Simulation summary

* BaSeF (111) surface [C2/m, No. 12], outermost layer Se, subsurface F: r2SCAN+rVV10 surface formation energy 0.47 J m⁻²
* C24H32CuN4O6 (011) surface [P-1, No. 2], outermost layer H (out of 3 H), subsurface 2 H (out of 3 H) and 2 H: r2SCAN+rVV10 surface formation energy 0.19 J m⁻²
* NaCl-type HgTe (110) surface, outermost layer HgTe, subsurface HgTe: r2SCAN+rVV10 surface formation energy 0.55 J m⁻²
* KNaEuNbO5 [P4/nmm], (100) surface, ending in 2 O over KNaEuNbO: DFT-r2SCAN surface formation energy 0.87 J m⁻²
* TaW [Fd-3m], (110) surface, ending in TaW over TaW: DFT-r2SCAN surface formation energy 3.01 J m⁻²
* L21 ScAg2In (110) surface, outermost layer ScAg2In, subsurface ScAg2In: DFT-r2SCAN surface formation energy 1.18 J m⁻²
* MnCrSnO6 (110) surface [P4_2nm, No. 102], outermost layer 2 O, subsurface O: r2SCAN+U surface formation energy 1.00 J m⁻²
* Bi2Se3 (001) surface [C2/m, No. 12], outermost layer 2 Se, subsurface Bi: r2SCAN+rVV10 surface formation energy 0.15 J m⁻²
* GeAsSe (001) surface [Pnna, No. 52], outermost layer 2 Se, subsurface 2 As: r2SCAN+rVV10 surface formation energy 0.16 J m⁻²
* WN2 (111) surface [Fd-3m, No. 227], outermost layer half a layer of N, subsurface W: DFT-r2SCAN surface formation energy 1.40 J m⁻²
* Ba2CePtO6 (110) surface [Fm-3m, No. 225], outermost layer 2 O, subsurface Ba2CePtO2: DFT-r2SCAN surface formation energy 1.71 J m⁻²
* Y2Ti2O7 [C2/m], (111) surface, ending in O over O and Y: DFT-r2SCAN surface formation energy 1.04 J m⁻²